First-principles data

Compound; System; Method; Remark; Result
bare W(110); "reaction MoO2Cl2 → MoO2Cl* + Cl* at a full inhibitor layer of aniline (bound by aniline → C6H6N* + ½ H2; 2.0 per nm²), 1.48 nm² cell, gas at 10 Pa"; transition-state theory on r2SCAN+rVV10; "not checked against measurements; an unconfirmed saddle; the product can fall back, so it assumes a further step that takes 1 s; with estimated vibrations"; "log10(r_net / s⁻¹) per site at 250 °C, competing reactions neglected 4.1; log10(r_net / s⁻¹) per site at 400 °C, competing reactions neglected 3.5; log10(r_net / s⁻¹) per site at 550 °C, competing reactions neglected 3.0"
bare TiN(100); "reaction [C2H3O2]* + Mo(cht)(CO)3 → [C2H3O2]Mo(cht)(CO)2* + CO (Mo(cht)(CO)3 = tricarbonyl(cycloheptatriene)molybdenum) at a full inhibitor layer of acetic acid (bound by AcOH → C2H3O2* + ½ H2; 5.6 per nm²), less one molecule per cell,, 1.78 nm² cell, gas at 10 Pa"; transition-state theory on rev-vdW-DF2//r2SCAN+rVV10; "not checked against measurements; a spectator ligand has slipped on or left its metal; an unconfirmed saddle; with estimated vibrations"; "log10(r_net / s⁻¹) per site at 150 °C, competing reactions neglected -23.8; log10(r_net / s⁻¹) per site at 250 °C, competing reactions neglected -19.8; log10(r_net / s⁻¹) per site at 350 °C, competing reactions neglected -17.2"